Simulation summary

CaSrNF (#160), ε_biax = +1% in the (0001) plane | r2SCAN | cell volume per atom: 17.4 Å³/atom
As3Sb (#6) | LDA (VWN) | calculated band gap: 0.00 eV
ordered EuSe0.5Te0.5 (#166), ε_biax = +0.8% in the (0001) plane | PBE | cell length a: 4.486 angstrom | c: 21.77 angstrom | mass per unit volume: 6.703 g/cm^3 | nearest-neighbor distance averaged over all atoms: 3.128 angstrom | min. Te–1NN distance: 3.235 angstrom | longest Te bond length in the first coordination shell: 3.235 angstrom
arsenic telluride, two-dimensional structure | PBEsol | conduction band minimum below the vacuum level: 4.14 eV